Task: estimate the DFT (PBEsol) result for IrTa (space group Pmma) (remark: not checked against measurements; the lattice has imaginary phonons at 295 K in one or more functionals).
Answer: resistivity–mean free path product for transport along a, constant-λ approximation 11.1 ×10⁻¹⁶ Ω m², ρ₀λ product along b (constant mean free path approximation) 6.53 ×10⁻¹⁶ Ω m², resistivity–mean free path product for transport along c, constant-λ approximation 9.54 ×10⁻¹⁶ Ω m² and direction-averaged ρ₀λ product (constant mean free path approximation) 8.63 ×10⁻¹⁶ Ω m²

Task: estimate the HSE06 hybrid DFT result for Au3Hf (space group Pmmn) (with lattice parameters ordered a < b) (remark: not checked against measurements).
Answer: resistivity–mean free path product for transport along a, constant-λ approximation 16.8 ×10⁻¹⁶ Ω m², ρ₀λ product along b (constant mean free path approximation) 9.67 ×10⁻¹⁶ Ω m², resistivity–mean free path product for transport along c, constant-λ approximation 23.5 ×10⁻¹⁶ Ω m² and direction-averaged ρ₀λ product (constant mean free path approximation) 14.6 ×10⁻¹⁶ Ω m²

Task: estimate the r2SCAN meta-GGA result for Cu9Mg2Y (space group P63/mmc) (geometry optimized at the r²SCAN level).
Answer: resistivity–mean free path product for transport along a, constant-λ approximation 19.9 ×10⁻¹⁶ Ω m², resistivity–mean free path product for transport along c, constant-λ approximation 7.81 ×10⁻¹⁶ Ω m² and product of bulk resistivity and electron mean free path ρ0λ (constant λ, conductivity averaged over directions) 13.1 ×10⁻¹⁶ Ω m²

Q: What does HSE06 hybrid DFT give for CaCuSn (space group Imm2) (r2SCAN structure, axes a < c < b)?
A: The resistivity–mean free path product for transport along a, constant-λ approximation is 16.8 ×10⁻¹⁶ Ω m², the ρ₀λ product along b (constant mean free path approximation) is 39.0 ×10⁻¹⁶ Ω m², the resistivity–mean free path product for transport along c, constant-λ approximation is 39.8 ×10⁻¹⁶ Ω m² and the product of bulk resistivity and electron mean free path ρ0λ (constant λ, conductivity averaged over directions) is 27.2 ×10⁻¹⁶ Ω m².